1. (Al2O3)0.408(SiO2)0.592 glass: r2SCAN+rVV10 (remark: a learned potential made the glass; this method failed its lab check; its conductivities tend to be low) AF thermal conductivity at 100 K 0.473 W m-1 K-1, AF thermal conductivity at 150 K 0.708 W m-1 K-1, AF thermal conductivity at 200 K 0.882 W m-1 K-1, AF thermal conductivity at 250 K 1.01 W m-1 K-1, AF thermal conductivity at 400 K 1.23 W m-1 K-1, AF thermal conductivity at 500 K 1.31 W m-1 K-1
2. amorphous Ge25Te49.5Se25.5: HSE06 (remark: a learned potential made the glass) calculated band gap (tail states excluded) 1.505 eV
3. Ge31Te48Se21 glass (at.%): r2SCAN+rVV10 (remark: a learned potential made the glass) mean Born effective charge of germanium 2.15 e, mean Born effective charge of selenium -1.64 e, mean Born effective charge of tellurium -0.68 e
4. Hf18.18Si18.18N18.18O45.45 glass (at.%), Ni(Si) defect, site average: HSE06 (remark: this method missed its lab check in oxides; a learned potential made the glass; only 2 of 6 sites gave a value) vertical transition level (+1 → 0) relative to the valence band maximum 2.40 eV, vertical transition level (+1 → 0), depth below the conduction band minimum 1.84 eV, vertical transition level (0 → +1) relative to the valence band maximum 0.31 eV, vertical transition level (0 → +1), depth below the conduction band minimum 3.93 eV, vertical transition level (-2 → -3) relative to the valence band maximum 5.00 eV, vertical transition level (-2 → -3), depth below the conduction band minimum -0.54 eV
5. amorphous Hf46Al30Si24 oxide: r2SCAN with HSE06's shift (remark: a learned potential made the glass) calculated optical band gap (Tauc) 5.832 eV, refractive index at a wavelength of 633 nm 1.848
6. (ZrO2)0.758(Al2O3)0.242 glass: r2SCAN+rVV10 (remark: a learned potential made the glass) mean Born effective charge of aluminum 3.01 e, mean Born effective charge of oxygen -2.33 e, mean Born effective charge of zirconium 4.99 e
7. amorphous Si61La39 oxide: r2SCAN (remark: a learned potential made the glass) static dielectric constant 11.900
8. Ta28.57O71.43 glass (at.%), Co(Ta) defect: HSE06 (remark: this method missed its lab check; a learned potential made the glass; only 3 of 6 sites gave a value) 1σ site-to-site variation in the vertical trap level above EV, charge state change -1 to 0 0.18 eV, 1σ site-to-site variation in the vertical trap level above EV, charge state change -2 to -1 0.13 eV